Calculated properties

At the r2SCAN+rVV10 level, HgScI3 [C2/m] shows a V$_{zz}$(Hg) of 2.07 ×10²¹ V/m², a η$_{Q}$(Hg) of 0.16, a magnitude of C$_{Q}$(Hg) of 19.4 MHz and a highest nuclear quadrupole resonance frequency of mercury of 9.73 MHz.
At the r2SCAN level, Na$_{2}$AuAs [Cmcm] shows a V$_{zz}$(Au) of -45.5 ×10²¹ V/m² and a η$_{Q}$(Au) of 0.51.
At the r2SCAN level, PtAu2Sn2Sb2 [C2/m] shows a V$_{zz}$(Pt) of -1.50 ×10²¹ V/m², a η$_{Q}$(Pt) of 0.14, a V$_{zz}$(Au) of 5.50 ×10²¹ V/m², a η$_{Q}$(Au) of 0.42, a magnitude of C$_{Q}$(Au) of 72.7 MHz and a highest nuclear quadrupole resonance frequency of gold of 37.4 MHz.
At the r2SCAN+rVV10 level, La4IrTe2Se [P2/m] shows a V$_{zz}$(Ir) of -43.9 ×10²¹ V/m², a η$_{Q}$(Ir) of 0.21, a magnitude of C$_{Q}$(Ir) of 866 MHz and a highest nuclear quadrupole resonance frequency of iridium of 436 MHz.
According to r2SCAN, Sr$_{2}$PtCu$_{2}$ [Immm] has a V$_{zz}$(Pt) of -30.5 ×10²¹ V/m² and a η$_{Q}$(Pt) of 0.04.
At the r2SCAN level, La$_{4}$PdAu [P4/mcc] shows a V$_{zz}$(Au) of 3.67 ×10²¹ V/m², a η$_{Q}$(Au) of 0.00, a magnitude of C$_{Q}$(Au) of 48.5 MHz and a highest nuclear quadrupole resonance frequency of gold of 24.3 MHz.
At the r2SCAN level, Sr$_{2}$Au [Pnnm] shows a V$_{zz}$(Au) of -3.58 ×10²¹ V/m² and a η$_{Q}$(Au) of 0.06.
At the r2SCAN level, Sr$_{2}$PtAuGa$_{4}$ [Amm2] shows a V$_{zz}$(Pt) of -11.8 ×10²¹ V/m², a η$_{Q}$(Pt) of 0.96, a V$_{zz}$(Au) of -10.8 ×10²¹ V/m², a η$_{Q}$(Au) of 0.93, a magnitude of C$_{Q}$(Au) of 142 MHz and a highest nuclear quadrupole resonance frequency of gold of 80.9 MHz.
According to r2SCAN, NaNd2OsO6 [P21/c] has a V$_{zz}$(Os) of 4.15 ×10²¹ V/m² and a η$_{Q}$(Os) of 0.19.
At the r2SCAN level, BiIrS$_{2}$ [R-3m] shows a V$_{zz}$(Ir) of 13.9 ×10²¹ V/m² and a η$_{Q}$(Ir) of 0.00.
At the r2SCAN level, VMoCoPt [Pmmm] shows a V$_{zz}$(Pt) of 8.18 ×10²¹ V/m² and a η$_{Q}$(Pt) of 0.18.
At the r2SCAN level, NbPdAuZn [P4mm] shows a V$_{zz}$(Au) of -1.34 ×10²¹ V/m², a η$_{Q}$(Au) of 0.00, a magnitude of C$_{Q}$(Au) of 17.8 MHz and a highest nuclear quadrupole resonance frequency of gold of 8.89 MHz.
At the r2SCAN level, Mg$_{2}$NiAu [P4/mmm] shows a V$_{zz}$(Au) of 15.2 ×10²¹ V/m², a η$_{Q}$(Au) of 0.00, a magnitude of C$_{Q}$(Au) of 201 MHz and a highest nuclear quadrupole resonance frequency of gold of 101 MHz.
According to r2SCAN, MgPd$_{8}$Au$_{2}$ [C2/m] has a V$_{zz}$(Au) of -0.81 ×10²¹ V/m² and a η$_{Q}$(Au) of 0.73.
According to r2SCAN+rVV10, Cs$_{4}$AuICl$_{2}$ [I4/mmm] has a V$_{zz}$(Au) of 0.196 ×10²¹ V/m², a η$_{Q}$(Au) of 0.00, a magnitude of C$_{Q}$(Au) of 2.60 MHz and a highest nuclear quadrupole resonance frequency of gold of 1.30 MHz.
At the r2SCAN level, NiAuBi$_{3}$ [C2/m] shows a V$_{zz}$(Au) of -11.9 ×10²¹ V/m² and a η$_{Q}$(Au) of 0.38.
According to r2SCAN, CaIrAl$_{6}$ [P4/mmm] has a V$_{zz}$(Ir) of 6.44 ×10²¹ V/m² and a η$_{Q}$(Ir) of 0.00.
At the r2SCAN level, Pt$_{2}$NbGa [P6$_{3}$/mmc] shows a V$_{zz}$(Pt) of -1.14 ×10²¹ V/m² and a η$_{Q}$(Pt) of 0.00.
At the r2SCAN level, LaPtAgSn$_{2}$ [P4/nmm] shows a V$_{zz}$(Pt) of -3.99 ×10²¹ V/m² and a η$_{Q}$(Pt) of 0.00.
At the r2SCAN level, Ba$_{8}$PdAu$_{2}$ [C2/m] shows a V$_{zz}$(Au) of -6.79 ×10²¹ V/m² and a η$_{Q}$(Au) of 0.19.
According to r2SCAN, CaYZnIn [P4mm] has a V$_{zz}$(Y) of 3.04 ×10²¹ V/m² and a η$_{Q}$(Y) of 0.00.
According to r2SCAN, Rh$_{2}$IrIn$_{3}$ [Cmmm] has a V$_{zz}$(Ir) of -1.75 ×10²¹ V/m², a η$_{Q}$(Ir) of 0.47, a magnitude of C$_{Q}$(Ir) of 34.5 MHz and a highest nuclear quadrupole resonance frequency of iridium of 17.9 MHz.
According to r2SCAN, Co2RhPt3 [Cmmm] has a V$_{zz}$(Rh) of -0.77 ×10²¹ V/m² and a η$_{Q}$(Rh) of 0.77.
According to r2SCAN, Fr4OsO6 [R-3c] has a V$_{zz}$(Os) of -2.19 ×10²¹ V/m², a η$_{Q}$(Os) of 0.00, a magnitude of C$_{Q}$(Os) of 45.6 MHz and a highest nuclear quadrupole resonance frequency of osmium of 22.8 MHz.